Simulation summary

Calculations on an O atom (bonded to 2 In and 1 Ga; 3.60 Å from the defect) at interstitial H (charge +1; as a hydroxyl; nearest metals Zn at 2.3 Å, Ga at 2.4 Å, Zn at 2.8 Å, In at 3.0 Å and Ga at 3.1 Å) in amorphous InGaZnO4 with LAK on r²SCAN geometries (remark: such values missed their lab check; a learned potential made the glass; the structure isn't a minimum in HSE06; includes a lasting rearrangement of the glass) yield a C_Q(¹⁷O) of 3.71 MHz. Calculations on an O atom (bonded to 4 In; 2.68 Å from the defect) at an O vacancy holding two H (charge 0; as two H on metals; the missing O was bonded to 4 In; nearest metals In at 2.1 Å, In at 2.2 Å, In at 2.7 Å, In at 3.0 Å and In at 3.5 Å) in a-In-Zn-O (cation ratio In:Zn = 2:1) with LAK on r²SCAN geometries (remark: such values missed their lab check; a learned potential made the glass; the structure isn't a minimum in HSE06) yield a C_Q(¹⁷O) of -2.15 MHz. With r2SCAN, we obtain for an O atom (bonded to 3 Ga; 3.85 Å from the defect) at interstitial H (charge -1; as H on metal; nearest metals Ga at 1.7 Å, Ga at 2.2 Å, In at 2.3 Å, In at 2.9 Å and Ga at 3.1 Å) in a-In-Ga-O (cation ratio In:Ga = 1:1) (remark: such values missed their lab check; a learned potential made the glass; usually not the lowest form at this charge; includes a lasting rearrangement of the glass) a C_Q(¹⁷O) of 4.98 MHz and an asymmetry parameter η of the electric field gradient tensor of 0.48. With LAK on r²SCAN geometries, we obtain for an O atom (bonded to 4 In; 3.26 Å from the defect) (the lower in coupling of 2 such) at an O vacancy (charge +2; the missing O was bonded to 4 In; nearest metals In at 2.2 Å, In at 2.5 Å, In at 2.9 Å, In at 3.0 Å and In at 3.6 Å) in amorphous In2O3 (remark: such values missed their lab check; a learned potential made the glass) a C_Q(¹⁷O) of -2.78 MHz. With HSE06 on r²SCAN geometries, we obtain for an O atom (bonded to 3 Ga at 1.82 to 2.03 Å) in amorphous phase of In-Ga-Zn-O with 1:3:2 cation stoichiometry (quenched sample no. 7, free of defects) (remark: such values missed their lab check; a learned potential made the glass) a C_Q(¹⁷O) of 5.70 MHz. Calculations on an O atom (bonded to 2 Ga and 2 Zn; to 2 Ga and 1 Zn without the defect; 3.44 Å from the defect) at interstitial H (charge -1; as a hydroxyl; nearest metals Zn at 2.3 Å, Zn at 2.4 Å, Ga at 2.6 Å, Ga at 2.6 Å and Ga at 2.9 Å) in a-Ga-Zn-O (cation ratio Ga:Zn = 1:2) with HSE06 on r²SCAN geometries (remark: such values missed their lab check; a learned potential made the glass; metals trap two of the electrons, and in HSE06 such forms are almost never as stable as charge +1) yield a C_Q(¹⁷O) of 3.64 MHz. With LAK on r²SCAN geometries, we obtain for an O atom (bonded to 3 Ga; 3.35 Å from the defect) at an O vacancy (charge 0; the missing O was bonded to 3 Ga; nearest metals Ga at 1.7 Å, Ga at 1.9 Å, Ga at 3.1 Å, Ga at 3.2 Å and Ga at 3.7 Å) in amorphous Ga2O3 (remark: such values missed their lab check; a learned potential made the glass; includes a lasting rearrangement of the glass) a C_Q(¹⁷O) of 6.30 MHz. With HSE06 on r²SCAN geometries, we obtain for an O atom (neighbours Ga at 1.84 Å (which has 5 O), Ga at 1.86 Å (4 O), Ga at 2.06 Å (5 O); 2.51 Å from the defect) at interstitial H (charge -1; as H on metal; nearest metals Ga at 1.6 Å, Ga at 2.6 Å, Ga at 3.1 Å, Ga at 3.2 Å and Ga at 3.3 Å) in a-In-Ga-O (cation ratio In:Ga = 1:5) (remark: such values missed their lab check; a learned potential made the glass; usually not the lowest form at this charge) a C_Q(¹⁷O) of 6.76 MHz and an asymmetry parameter η of the electric field gradient tensor of 0.60. Calculations on an O atom (bonded to 2 In and 2 Ga; 3.98 Å from the defect) at interstitial H (charge -1; as a hydroxyl; nearest metals In at 2.7 Å, In at 2.7 Å, In at 2.9 Å, In at 3.0 Å and Ga at 3.0 Å) in amorphous In-Ga-Zn oxide (In:Ga:Zn = 3:1:1) with HSE06 on r²SCAN geometries (remark: such values missed their lab check; a learned potential made the glass; metals trap two of the electrons, and in HSE06 such forms are almost never as stable as charge +1) yield a C_Q(¹⁷O) of 2.98 MHz. With HSE06 on r²SCAN geometries, we obtain for an O atom (bonded to 3 In; 2.54 Å from the defect) at interstitial H (charge -1; as H on metal; nearest metals Ga at 1.8 Å, In at 2.0 Å, In at 2.7 Å, In at 3.0 Å and Ga at 3.0 Å) in amorphous phase of In-Ga-Zn-O with 2:2:1 cation stoichiometry (remark: such values missed their lab check; a learned potential made the glass; usually not the lowest form at this charge; the sign means little, as η is near 1) a C_Q(¹⁷O) of 4.14 MHz. With LAK on r²SCAN geometries, we obtain for an O atom (bonded to 3 In and 1 Zn at 2.01 to 2.24 Å) in a-In-Zn-O (cation ratio In:Zn = 1:2) (quenched sample no. 2, free of defects) (remark: such values missed their lab check; a learned potential made the glass) a C_Q(¹⁷O) of 3.02 MHz. With LAK on r²SCAN geometries, we obtain for an O atom (bonded to 1 Ga and 3 Zn at 1.84 to 2.04 Å) in amorphous phase of In-Ga-Zn-O with 1:3:6 cation stoichiometry (quenched sample no. 1, free of defects) (remark: such values missed their lab check; a learned potential made the glass) a C_Q(¹⁷O) of -2.09 MHz. Calculations on an O atom (bonded to 1 In, 2 Ga and 1 Zn at 1.94 to 2.28 Å) in amorphous In-Ga-Zn oxide (In:Ga:Zn = 1:4:1) (defect-free, quenched sample 2) with r²SCAN with semicore states (remark: such values missed their lab check; a learned potential made the glass) yield a C_Q(¹⁷O) of 2.18 MHz. Calculations on an O atom (neighbours Ga at 1.85 Å (which has 4 O), Ga at 1.90 Å (3 O), Ga at 1.90 Å (4 O); 2.47 Å from the defect) at an O vacancy holding one H (charge +1; as H on metal; the missing O was bonded to 3 Ga; nearest metals Ga at 1.8 Å, Ga at 2.0 Å, Ga at 2.3 Å, Ga at 3.3 Å and Zn at 3.4 Å) in a-Ga-Zn-O (cation ratio Ga:Zn = 2:1) with LAK on r²SCAN geometries (remark: such values missed their lab check; a learned potential made the glass) yield a C_Q(¹⁷O) of 5.33 MHz and an asymmetry parameter η of the electric field gradient tensor of 0.12. Calculations on an O atom (bonded to 4 In at 2.16 to 2.31 Å) in a-In-Zn-O (cation ratio In:Zn = 1:1) (quenched sample no. 3, free of defects) with r2SCAN (remark: such values missed their lab check; a learned potential made the glass) yield a C_Q(¹⁷O) of 1.57 MHz and an asymmetry parameter η of the electric field gradient tensor of 0.45. With HSE06 on r²SCAN geometries, we obtain for an O atom (bonded to 2 In and 2 Zn; 3.36 Å from the defect) at an O vacancy holding one H (charge +1; as H on metal; the missing O was bonded to 3 In and 1 Zn; nearest metals Zn at 1.6 Å, In at 2.1 Å, In at 2.6 Å, Zn at 3.0 Å and In at 3.0 Å) in amorphous phase of In-Ga-Zn-O with 5:1:3 cation stoichiometry (remark: such values missed their lab check; a learned potential made the glass) a C_Q(¹⁷O) of 1.44 MHz.